## BeGa2O4 (space group No. 148)
HSE06 results
aa component of the lattice thermal conductivity tensor at 300 K (phonon Boltzmann equation, DFT-HSE06): 13.13 W/(m·K)
lattice contribution to the thermal conductivity along b at 300 K (Boltzmann transport, HSE06 hybrid functional): 13.13 W/(m·K)
c-axis lattice thermal conductivity at 300 K from the Boltzmann transport equation with HSE06: 21.67 W/(m·K)
mean free path above which phonons carry half of the heat at 300 K (Boltzmann transport, HSE06): 125.1 nm
average isotopically pure lattice thermal conductivity at 300 K (BTE, HSE06): 16.15 W/(m·K)
Γ_4ph/Γ_total of heat-carrying modes (300 K, BTE, HSE06): 4.0 %

## GeSi2N4 (space group Cc)
HSE06 results
aa component of the lattice thermal conductivity tensor at 300 K (phonon Boltzmann equation, DFT-HSE06): 78.84 W/(m·K)
lattice contribution to the thermal conductivity along b at 300 K (Boltzmann transport, HSE06 hybrid functional): 69.74 W/(m·K)
c-axis lattice thermal conductivity at 300 K from the Boltzmann transport equation with HSE06: 96.30 W/(m·K)
mean free path above which phonons carry half of the heat at 300 K (Boltzmann transport, HSE06): 633.8 nm
average isotopically pure lattice thermal conductivity at 300 K (BTE, HSE06): 88.83 W/(m·K)
Γ_4ph/Γ_total of heat-carrying modes (300 K, BTE, HSE06): 2.0 %

## Li5NbO5 (space group No. 12)
HSE06 results
aa component of the lattice thermal conductivity tensor at 300 K (phonon Boltzmann equation, DFT-HSE06): 2.31 W/(m·K)
lattice contribution to the thermal conductivity along b at 300 K (Boltzmann transport, HSE06 hybrid functional): 5.36 W/(m·K)
c-axis lattice thermal conductivity at 300 K from the Boltzmann transport equation with HSE06: 2.52 W/(m·K)
mean free path above which phonons carry half of the heat at 300 K (Boltzmann transport, HSE06): 5.7 nm
average isotopically pure lattice thermal conductivity at 300 K (BTE, HSE06): 3.43 W/(m·K)
Γ_4ph/Γ_total of heat-carrying modes (300 K, BTE, HSE06): 19.3 %

## Li2AgTaTe4 (space group No. 111)
HSE06 results
aa component of the lattice thermal conductivity tensor at 300 K (phonon Boltzmann equation, DFT-HSE06): 0.77 W/(m·K)
lattice contribution to the thermal conductivity along b at 300 K (Boltzmann transport, HSE06 hybrid functional): 0.77 W/(m·K)
c-axis lattice thermal conductivity at 300 K from the Boltzmann transport equation with HSE06: 3.49 W/(m·K)
mean free path above which phonons carry half of the heat at 300 K (Boltzmann transport, HSE06): 28.1 nm
average isotopically pure lattice thermal conductivity at 300 K (BTE, HSE06): 1.69 W/(m·K)
four-phonon contribution to the total scattering rate of heat-carrying phonons at 300 K (HSE06): 24 %

## GeSi3 (space group Pna21)
HSE06 results
aa component of the lattice thermal conductivity tensor at 300 K (phonon Boltzmann equation, DFT-HSE06): 65.62 W/(m·K)
lattice contribution to the thermal conductivity along b at 300 K (Boltzmann transport, HSE06 hybrid functional): 68.55 W/(m·K)
c-axis lattice thermal conductivity at 300 K from the Boltzmann transport equation with HSE06: 65.48 W/(m·K)
mean free path above which phonons carry half of the heat at 300 K (Boltzmann transport, HSE06): 1773.0 nm
average isotopically pure lattice thermal conductivity at 300 K (BTE, HSE06): 71.58 W/(m·K)
Γ_4ph/Γ_total of heat-carrying modes (300 K, BTE, HSE06): 5.0 %
measured: Si0.75Ge0.25 (alloy, amorphous): thermal conductivity 0.76 W/(m K) (film, differential 3-omega)

## TlBaMg3V3O12 (space group No. 74)
HSE06 results
aa component of the lattice thermal conductivity tensor at 300 K (phonon Boltzmann equation, DFT-HSE06): 1.63 W/(m·K)
lattice contribution to the thermal conductivity along b at 300 K (Boltzmann transport, HSE06 hybrid functional): 1.52 W/(m·K)
c-axis lattice thermal conductivity at 300 K from the Boltzmann transport equation with HSE06: 1.51 W/(m·K)
mean free path above which phonons carry half of the heat at 300 K (Boltzmann transport, HSE06): 9.2 nm
average isotopically pure lattice thermal conductivity at 300 K (BTE, HSE06): 1.56 W/(m·K)
Γ_4ph/Γ_total of heat-carrying modes (300 K, BTE, HSE06): 10.7 %

## Bi2CoMnO6 (space group No. 15)
HSE06 results
remark: without scattering by spins
aa component of the lattice thermal conductivity tensor at 300 K (phonon Boltzmann equation, DFT-HSE06): 2.38 W/(m·K)
lattice contribution to the thermal conductivity along b at 300 K (Boltzmann transport, HSE06 hybrid functional): 2.17 W/(m·K)
c-axis lattice thermal conductivity at 300 K from the Boltzmann transport equation with HSE06: 2.56 W/(m·K)
average isotopically pure lattice thermal conductivity at 300 K (BTE, HSE06): 2.37 W/(m·K)
lattice thermal conductivity along the most conductive direction at 300 K from the Boltzmann transport equation with HSE06: 2.56 W/(m·K)

## Cu3PSe3S (space group No. 8)
HSE06 results
aa component of the lattice thermal conductivity tensor at 300 K (phonon Boltzmann equation, DFT-HSE06): 1.84 W/(m·K)
lattice contribution to the thermal conductivity along b at 300 K (Boltzmann transport, HSE06 hybrid functional): 2.26 W/(m·K)
c-axis lattice thermal conductivity at 300 K from the Boltzmann transport equation with HSE06: 2.21 W/(m·K)
mean free path above which phonons carry half of the heat at 300 K (Boltzmann transport, HSE06): 90.4 nm
average isotopically pure lattice thermal conductivity at 300 K (BTE, HSE06): 2.14 W/(m·K)
Γ_4ph/Γ_total of heat-carrying modes (300 K, BTE, HSE06): 13.0 %

## PbNb2O6 (space group No. 15)
HSE06 results
aa component of the lattice thermal conductivity tensor at 300 K (phonon Boltzmann equation, DFT-HSE06): 2.27 W/(m·K)
lattice contribution to the thermal conductivity along b at 300 K (Boltzmann transport, HSE06 hybrid functional): 2.76 W/(m·K)
c-axis lattice thermal conductivity at 300 K from the Boltzmann transport equation with HSE06: 3.22 W/(m·K)
mean free path above which phonons carry half of the heat at 300 K (Boltzmann transport, HSE06): 14.3 nm
average isotopically pure lattice thermal conductivity at 300 K (BTE, HSE06): 2.76 W/(m·K)
Γ_4ph/Γ_total of heat-carrying modes (300 K, BTE, HSE06): 9.4 %

## Y3ScO6 (space group No. 148)
HSE06 results
aa component of the lattice thermal conductivity tensor at 300 K (phonon Boltzmann equation, DFT-HSE06): 12.59 W/(m·K)
lattice contribution to the thermal conductivity along b at 300 K (Boltzmann transport, HSE06 hybrid functional): 12.59 W/(m·K)
c-axis lattice thermal conductivity at 300 K from the Boltzmann transport equation with HSE06: 11.40 W/(m·K)
mean free path above which phonons carry half of the heat at 300 K (Boltzmann transport, HSE06): 93.3 nm
average isotopically pure lattice thermal conductivity at 300 K (BTE, HSE06): 12.20 W/(m·K)
Γ_4ph/Γ_total of heat-carrying modes (300 K, BTE, HSE06): 2.2 %

## LiGa2Al4SnAs7 (space group R3m)
HSE06 results
aa component of the lattice thermal conductivity tensor at 300 K (phonon Boltzmann equation, DFT-HSE06): 22.72 W/(m·K)
lattice contribution to the thermal conductivity along b at 300 K (Boltzmann transport, HSE06 hybrid functional): 22.72 W/(m·K)
c-axis lattice thermal conductivity at 300 K from the Boltzmann transport equation with HSE06: 2.77 W/(m·K)
mean free path above which phonons carry half of the heat at 300 K (Boltzmann transport, HSE06): 93.6 nm
average isotopically pure lattice thermal conductivity at 300 K (BTE, HSE06): 16.38 W/(m·K)
Γ_4ph/Γ_total of heat-carrying modes (300 K, BTE, HSE06): 13.2 %

## ScTa3O6 (space group P63/mcm)
HSE06 results
aa component of the lattice thermal conductivity tensor at 300 K (phonon Boltzmann equation, DFT-HSE06): 50.96 W/(m·K)
lattice contribution to the thermal conductivity along b at 300 K (Boltzmann transport, HSE06 hybrid functional): 50.96 W/(m·K)
c-axis lattice thermal conductivity at 300 K from the Boltzmann transport equation with HSE06: 9.92 W/(m·K)
mean free path above which phonons carry half of the heat at 300 K (Boltzmann transport, HSE06): 91.2 nm
average isotopically pure lattice thermal conductivity at 300 K (BTE, HSE06): 37.31 W/(m·K)
Γ_4ph/Γ_total of heat-carrying modes (300 K, BTE, HSE06): 2.9 %

## ErHSe (space group No. 187)
HSE06 results
aa component of the lattice thermal conductivity tensor at 300 K (phonon Boltzmann equation, DFT-HSE06): 21.71 W/(m·K)
lattice contribution to the thermal conductivity along b at 300 K (Boltzmann transport, HSE06 hybrid functional): 21.71 W/(m·K)
c-axis lattice thermal conductivity at 300 K from the Boltzmann transport equation with HSE06: 18.01 W/(m·K)
mean free path above which phonons carry half of the heat at 300 K (Boltzmann transport, HSE06): 63.6 nm
average isotopically pure lattice thermal conductivity at 300 K (BTE, HSE06): 22.99 W/(m·K)
Γ_4ph/Γ_total of heat-carrying modes (300 K, BTE, HSE06): 8.9 %

## La3MoO6 (space group No. 148)
HSE06 results
remark: without scattering by spins
aa component of the lattice thermal conductivity tensor at 300 K (phonon Boltzmann equation, DFT-HSE06): 7.31 W/(m·K)
lattice contribution to the thermal conductivity along b at 300 K (Boltzmann transport, HSE06 hybrid functional): 7.31 W/(m·K)
c-axis lattice thermal conductivity at 300 K from the Boltzmann transport equation with HSE06: 4.94 W/(m·K)
average isotopically pure lattice thermal conductivity at 300 K (BTE, HSE06): 6.54 W/(m·K)
lattice thermal conductivity along the most conductive direction at 300 K from the Boltzmann transport equation with HSE06: 7.31 W/(m·K)

## FeAl3 (space group P42/mnm)
HSE06 results
aa component of the lattice thermal conductivity tensor at 300 K (phonon Boltzmann equation, DFT-HSE06): 11.06 W/(m·K)
lattice contribution to the thermal conductivity along b at 300 K (Boltzmann transport, HSE06 hybrid functional): 11.06 W/(m·K)
c-axis lattice thermal conductivity at 300 K from the Boltzmann transport equation with HSE06: 8.92 W/(m·K)
mean free path above which phonons carry half of the heat at 300 K (Boltzmann transport, HSE06): 51.4 nm
average isotopically pure lattice thermal conductivity at 300 K (BTE, HSE06): 10.37 W/(m·K)
Γ_4ph/Γ_total of heat-carrying modes (300 K, BTE, HSE06): 3.3 %
measured: FeAl3 (C2/m): thermal conductivity 7.95 W/(m K) (thin reaction layer between steel and cast Al)

## BeZn8As6 (space group No. 35)
HSE06 results
aa component of the lattice thermal conductivity tensor at 300 K (phonon Boltzmann equation, DFT-HSE06): 1.97 W/(m·K)
lattice contribution to the thermal conductivity along b at 300 K (Boltzmann transport, HSE06 hybrid functional): 1.85 W/(m·K)
c-axis lattice thermal conductivity at 300 K from the Boltzmann transport equation with HSE06: 1.93 W/(m·K)
mean free path above which phonons carry half of the heat at 300 K (Boltzmann transport, HSE06): 48.6 nm
average isotopically pure lattice thermal conductivity at 300 K (BTE, HSE06): 1.92 W/(m·K)
Γ_4ph/Γ_total of heat-carrying modes (300 K, BTE, HSE06): 7.4 %

## Cs3KHf2O6 (space group No. 26)
HSE06 results
aa component of the lattice thermal conductivity tensor at 300 K (phonon Boltzmann equation, DFT-HSE06): 1.47 W/(m·K)
lattice contribution to the thermal conductivity along b at 300 K (Boltzmann transport, HSE06 hybrid functional): 0.42 W/(m·K)
c-axis lattice thermal conductivity at 300 K from the Boltzmann transport equation with HSE06: 0.58 W/(m·K)
mean free path above which phonons carry half of the heat at 300 K (Boltzmann transport, HSE06): 1.8 nm
average isotopically pure lattice thermal conductivity at 300 K (BTE, HSE06): 0.83 W/(m·K)
Γ_4ph/Γ_total of heat-carrying modes (300 K, BTE, HSE06): 19.0 %

## Y2(CN2)3 (space group No. 12)
HSE06 results
aa component of the lattice thermal conductivity tensor at 300 K (phonon Boltzmann equation, DFT-HSE06): 6.29 W/(m·K)
lattice contribution to the thermal conductivity along b at 300 K (Boltzmann transport, HSE06 hybrid functional): 7.15 W/(m·K)
c-axis lattice thermal conductivity at 300 K from the Boltzmann transport equation with HSE06: 12.25 W/(m·K)
mean free path above which phonons carry half of the heat at 300 K (Boltzmann transport, HSE06): 32.4 nm
average isotopically pure lattice thermal conductivity at 300 K (BTE, HSE06): 8.63 W/(m·K)
Γ_4ph/Γ_total of heat-carrying modes (300 K, BTE, HSE06): 11.1 %

## K7Ba5Cu7O12 (space group No. 38)
HSE06 results
aa component of the lattice thermal conductivity tensor at 300 K (phonon Boltzmann equation, DFT-HSE06): 1.25 W/(m·K)
lattice contribution to the thermal conductivity along b at 300 K (Boltzmann transport, HSE06 hybrid functional): 1.01 W/(m·K)
c-axis lattice thermal conductivity at 300 K from the Boltzmann transport equation with HSE06: 1.05 W/(m·K)
mean free path above which phonons carry half of the heat at 300 K (Boltzmann transport, HSE06): 44.3 nm
average isotopically pure lattice thermal conductivity at 300 K (BTE, HSE06): 1.10 W/(m·K)
Γ_4ph/Γ_total of heat-carrying modes (300 K, BTE, HSE06): 13.1 %

## Ba2MgTeO6 (space group Fm-3m)
HSE06 results
aa component of the lattice thermal conductivity tensor at 300 K (phonon Boltzmann equation, DFT-HSE06): 6.67 W/(m·K)
lattice contribution to the thermal conductivity along b at 300 K (Boltzmann transport, HSE06 hybrid functional): 6.67 W/(m·K)
c-axis lattice thermal conductivity at 300 K from the Boltzmann transport equation with HSE06: 6.67 W/(m·K)
mean free path above which phonons carry half of the heat at 300 K (Boltzmann transport, HSE06): 39.9 nm
average isotopically pure lattice thermal conductivity at 300 K (BTE, HSE06): 6.72 W/(m·K)
Γ_4ph/Γ_total of heat-carrying modes (300 K, BTE, HSE06): 7.1 %

## Ni5Al6O14 (space group P-1)
HSE06 results
remark: without scattering by spins
aa component of the lattice thermal conductivity tensor at 300 K (phonon Boltzmann equation, DFT-HSE06): 13.49 W/(m·K)
lattice contribution to the thermal conductivity along b at 300 K (Boltzmann transport, HSE06 hybrid functional): 15.26 W/(m·K)
c-axis lattice thermal conductivity at 300 K from the Boltzmann transport equation with HSE06: 14.17 W/(m·K)
average isotopically pure lattice thermal conductivity at 300 K (BTE, HSE06): 14.44 W/(m·K)
lattice thermal conductivity along the most conductive direction at 300 K from the Boltzmann transport equation with HSE06: 15.45 W/(m·K)

## Eu2BN2Br (space group No. 166)
HSE06 results
remark: without scattering by spins
aa component of the lattice thermal conductivity tensor at 300 K (phonon Boltzmann equation, DFT-HSE06): 5.68 W/(m·K)
lattice contribution to the thermal conductivity along b at 300 K (Boltzmann transport, HSE06 hybrid functional): 5.68 W/(m·K)
c-axis lattice thermal conductivity at 300 K from the Boltzmann transport equation with HSE06: 2.81 W/(m·K)
average isotopically pure lattice thermal conductivity at 300 K (BTE, HSE06): 4.77 W/(m·K)
lattice thermal conductivity along the most conductive direction at 300 K from the Boltzmann transport equation with HSE06: 5.68 W/(m·K)

## chalcopyrite CuFeS2
HSE06 results
remark: without scattering by spins
aa component of the lattice thermal conductivity tensor at 300 K (phonon Boltzmann equation, DFT-HSE06): 8.86 W/(m·K)
lattice contribution to the thermal conductivity along b at 300 K (Boltzmann transport, HSE06 hybrid functional): 8.86 W/(m·K)
c-axis lattice thermal conductivity at 300 K from the Boltzmann transport equation with HSE06: 9.33 W/(m·K)
average isotopically pure lattice thermal conductivity at 300 K (BTE, HSE06): 9.06 W/(m·K)
lattice thermal conductivity along the most conductive direction at 300 K from the Boltzmann transport equation with HSE06: 9.33 W/(m·K)
measured: thermal conductivity 8.5 W/(m K) (chalcopyrite, 298 K), thermal conductivity 8.42 W/(m K) (298 K, lattice part)

## ordered Ga0.25Al0.75N (space group No. 156)
HSE06 results
aa component of the lattice thermal conductivity tensor at 300 K (phonon Boltzmann equation, DFT-HSE06): 196.38 W/(m·K)
lattice contribution to the thermal conductivity along b at 300 K (Boltzmann transport, HSE06 hybrid functional): 196.38 W/(m·K)
c-axis lattice thermal conductivity at 300 K from the Boltzmann transport equation with HSE06: 87.44 W/(m·K)
mean free path above which phonons carry half of the heat at 300 K (Boltzmann transport, HSE06): 281.5 nm
average isotopically pure lattice thermal conductivity at 300 K (BTE, HSE06): 166.50 W/(m·K)
Γ_4ph/Γ_total of heat-carrying modes (300 K, BTE, HSE06): 2.0 %

## AgNiCoO4 (space group No. 62)
HSE06 results
remark: without scattering by spins
aa component of the lattice thermal conductivity tensor at 300 K (phonon Boltzmann equation, DFT-HSE06): 2.16 W/(m·K)
lattice contribution to the thermal conductivity along b at 300 K (Boltzmann transport, HSE06 hybrid functional): 25.11 W/(m·K)
c-axis lattice thermal conductivity at 300 K from the Boltzmann transport equation with HSE06: 0.65 W/(m·K)
average isotopically pure lattice thermal conductivity at 300 K (BTE, HSE06): 9.54 W/(m·K)
lattice thermal conductivity along the most conductive direction at 300 K from the Boltzmann transport equation with HSE06: 25.11 W/(m·K)

## Ba2Cu3O5 (space group No. 65)
HSE06 results
remark: without scattering by spins
aa component of the lattice thermal conductivity tensor at 300 K (phonon Boltzmann equation, DFT-HSE06): 6.74 W/(m·K)
lattice contribution to the thermal conductivity along b at 300 K (Boltzmann transport, HSE06 hybrid functional): 5.07 W/(m·K)
c-axis lattice thermal conductivity at 300 K from the Boltzmann transport equation with HSE06: 3.15 W/(m·K)
average isotopically pure lattice thermal conductivity at 300 K (BTE, HSE06): 5.01 W/(m·K)
lattice thermal conductivity along the most conductive direction at 300 K from the Boltzmann transport equation with HSE06: 6.74 W/(m·K)